Computed values

Within DD-r2SCANH, a Sr-for-Ca substitution in monoclinic calcium titanium fluoride (CaTiF6) (space group C2/m, #12) (1 in 4) (remark: doubtful: the cells may differ in a second way, such as a distortion that only some of them made, so their differences needn't come from the stated change) is found to have a calculated largest spacing between adjacent energy levels near the Fermi level of 11.15 eV and a calculated energy of the lowest unoccupied state relative to the highest occupied state of 11.15 eV.

Within DFT-PBEsol, a Mg-for-In substitution (6-fold site) in trigonal intermetallic Sr2In (space group P31m, #157) (1 in 9) is found to have a mean density of states in a window of roughly ±0.4 eV centred on E_F of 0.983 states/eV per atom.

Within DFT-PBEsol, the (100) surface of SrIrBN (space group P4/nmm) (13.1 Å film) is found to have a workfunction of 3.68 eV.

The (010) surface plane of orthorhombic tungsten ruthenium oxide (WRuO4) (space group Cmmm, #65) (10.3 Å film) was studied in r2SCAN+rVV10 (remark: doubtful: it includes the strain energy of another functional's geometry), where its surface energy γ equals 1.36 J/m^2.

A Ni-for-Pt substitution in tetragonal intermetallic PtPd6Au (space group P4/mmm, #123) (1 in 4) was studied in DFT-r2SCAN, where its mean density of states in a window of roughly ±0.4 eV centred on E_F equals 1.207 states/eV per atom, its near-E_F spin polarization equals -33.49 %, its net μ_spin per cell equals 10.77 Bohr magnetons and its maximum local spin moment equals 1.224 Bohr magnetons.

rhombohedral C25Mo13SiTi13 (space group R3, #146) was studied in r2SCAN+SOC, where its mean density of states in a window of roughly ±0.4 eV centred on E_F equals 0.103 states/eV per atom.

Within r2SCAN+rVV10, triclinic intermetallic Sc4Hf5ZrCo4 (space group P1, #1) is found to have a mean density of states in a window of roughly ±0.4 eV centred on E_F of 1.053 states/eV per atom.

A neutral N vacancy defect (next to 6 Nb) in hexagonal zirconium niobium nitride (ZrNb3N4) (space group P-6m2, #187) (32-atom cell, from the pure elements) was studied in PET-OMAD-S (machine-learned potential), where its formation energy E_f equals 2.41 eV.

Within DFT-r2SCAN, orthorhombic Al2As7Ga6Sb (space group Pmm2, #25) is found to have a cell parameter a of 8.108 Å, a unit cell dimension b of 8.112 Å and a c-axis lattice parameter of 5.716 Å.

Within MACE-MPA-0 (machine-learned potential), a neutral Sb vacancy defect (4-fold site) in tetragonal barium scandium palladium antimonide (Ba2ScPd4Sb3) (space group P-4m2, #115) (30-atom cell, from the pure elements) is found to have a formation energy E_f of 3.39 eV.

Cu4Al3 (space group R-3) was studied in DFT-r2SCAN, where its elastic stiffness coefficient c33 equals 300.4 GPa, its elastic stiffness coefficient c44 equals 43.44 GPa and its isotropic Poisson ratio (VRH) equals 0.345.

The (100) surface of CuNb2O6 (space group P-1) (3.6 Å film) was studied in PBEsol+SOC (remark: not the ground state; doubtful: it includes the strain energy of another functional's geometry), where its surface energy γ equals 0.59 J/m^2.